crystal & symmetry & case & functional & result \\
\hline
Mg2GeSn & I4/mmm & - & optB86b-vdW & c-axis resistivity scaling figure of merit (ρ0λ) 10.29 10⁻¹⁶ Ω m² \\
BaGa2Si2 & P-3m1 & same cell size and shape as BaAl2Si2 & r2SCAN & c-axis resistivity scaling figure of merit (ρ0λ) 67.47 10⁻¹⁶ Ω m² \\
La2Rh3Ni & R-3m & - & r2SCAN & c-axis resistivity scaling figure of merit (ρ0λ) 19.00 10⁻¹⁶ Ω m² \\
Ge2IrLaPd & I-4m2 & same cell size and shape as LaCoIrGe2 & PBEsol & c-axis resistivity scaling figure of merit (ρ0λ) 14.03 10⁻¹⁶ Ω m² \\
In3Pd2 & P-3m1 & - & PBEsol & c-axis resistivity scaling figure of merit (ρ0λ) 18.97 10⁻¹⁶ Ω m² \\
Mg2NbZn3 & P4/mmm & - & r2SCAN & c-axis resistivity scaling figure of merit (ρ0λ) 17.64 10⁻¹⁶ Ω m² \\
Ga2Mg & P6/mmm & - & r2SCAN & c-axis resistivity scaling figure of merit (ρ0λ) 7.206 10⁻¹⁶ Ω m² \\
Li3Te2 & P-3m1 & - & r2SCAN & c-axis resistivity scaling figure of merit (ρ0λ) 10.86 10⁻¹⁶ Ω m² \\
BaIn3Zn & I-4m2 & - & PBEsol & c-axis resistivity scaling figure of merit (ρ0λ) 23.80 10⁻¹⁶ Ω m² \\
Cu2GaInTi2 & P-6m2 & - & r2SCAN & c-axis resistivity scaling figure of merit (ρ0λ) 5.232 10⁻¹⁶ Ω m² \\
In2Ir & I4/mcm & - & PBEsol & c-axis resistivity scaling figure of merit (ρ0λ) 12.97 10⁻¹⁶ Ω m²; Poisson's ratio (Hill) 0.326; polycrystalline longitudinal elastic wave velocity vl 3.852 km/s; vt (polycrystal) 1.959 km/s; Debye temperature from elastic wave velocities 242.2 K \\
CuHf2V3 & R-3m & same cell size and shape as Hf2V3Pt & PBEsol & c-axis resistivity scaling figure of merit (ρ0λ) 12.52 10⁻¹⁶ Ω m² \\
Ca3Sn2Zn & P4/mmm & - & r2SCAN & c-axis resistivity scaling figure of merit (ρ0λ) 59.95 10⁻¹⁶ Ω m² \\
ScTi2N3 & P-3m1 & - & r2SCAN & c-axis resistivity scaling figure of merit (ρ0λ) 19.83 10⁻¹⁶ Ω m² \\
TiVZn4 & P4/mmm & - & r2SCAN & c-axis resistivity scaling figure of merit (ρ0λ) 17.64 10⁻¹⁶ Ω m² \\
PtSn2 & I4/mcm & - & PBEsol & c-axis resistivity scaling figure of merit (ρ0λ) 17.04 10⁻¹⁶ Ω m² \\